Computed values

Calculations on the reaction Sn(dmae)3* + F* → Sn vacancy + SnF(dmae)3(g) (dmae = 2-dimethylaminoethoxide) at a top Sn atom (originally bonded to 6 F) on SnF4(001) surface (cell area 1.65 nm²) with rev-vdW-DF2//r2SCAN+rVV10 (remark: not checked against measurements; a state may be metastable; crowded by its periodic images) yield an energy required for desorption of the etch product of 4.75 eV. With r2SCAN+rVV10, we obtain for the reaction Pb(PMe3)2* + 2 F* → Pb vacancy + PbF2(PMe3)2(g) at a top Pb atom (originally bonded to 7 F) on beta-PbF2 (111) (cell area 1.35 nm²) (remark: not checked against measurements; a state may be metastable; crowded by its periodic images; the vacancy's form may be peculiar to r2SCAN+rVV10) an energy required for desorption of the etch product of 1.14 eV. Calculations on the reaction Zr(CH3COO)* + 3 F* → Zr vacancy + ZrF3(CH3COO)(g) at a top Zr atom (originally bonded to 6 F) on beta-ZrF4 (100) (cell area 1.54 nm²) with ωB97M-V//r2SCAN+rVV10 (remark: not checked against measurements) yield an energy required for desorption of the etch product of 4.32 eV. Calculations on the reaction Zr(tfac)2* + 2 F* → Zr vacancy + ZrF2(tfac)2(g) (tfac = trifluoroacetylacetonate) at a top Zr atom (originally bonded to 6 F) on beta-ZrF4 (100) (cell area 1.54 nm²) with rev-vdW-DF2//r2SCAN+rVV10 (remark: not checked against measurements; a state may be metastable; crowded by its periodic images) yield an energy required for desorption of the etch product of 2.88 eV. With HSE06-D3(BJ)//r2SCAN+rVV10, we obtain for the reaction Sc(N2H4)* + 3 F* → Sc vacancy + ScF3(N2H4)(g) at a top Sc atom (originally bonded to 5 F) on ScF3(100) slab at its fivefold-coordinated site (cell area 1.62 nm²) (remark: not checked against measurements; includes a rearrangement of the surface; the vacancy's form may be peculiar to r2SCAN+rVV10) an energy required for desorption of the etch product of 6.28 eV. Calculations on the reaction YCl3(PEt3)* + 3 H* (on O) → Y vacancy holding 3 H + YCl3(PEt3)(g) at a top Y atom (originally bonded to 5 O) on bare bixbyite Y2O3(111) (1.94 nm² cell) with r2SCAN+rVV10 (remark: not checked against measurements; a state may be metastable) yield an energy required for desorption of the etch product of 6.71 eV. With r2SCAN+rVV10, we obtain for the reaction Mn(CH3COO)2* → Mn vacancy + Mn(CH3COO)2(g) at a top Mn atom (originally bonded to 5 Cl) on MnCl2(10-14) (1.58 nm² cell) (remark: not checked against measurements) an energy required for desorption of the etch product of 2.95 eV. With RPBE//r2SCAN+rVV10, we obtain for the reaction Zr(OCH3)3* + F* → Zr vacancy + ZrF(OCH3)3(g) at a top Zr atom (originally bonded to 6 F; already out on the surface, 6.4 Å from its lattice site) on fluorinated monoclinic ZrO2(-111), with 18.0 F per nm² (in a rebuilt form of the surface, 1.33 nm² cell) (remark: not checked against measurements; includes a rearrangement of the surface; the surface has many rebuilt forms, and lower ones may exist; the surface is metastable, as it has a lower form) an energy required for desorption of the etch product of -1.18 eV.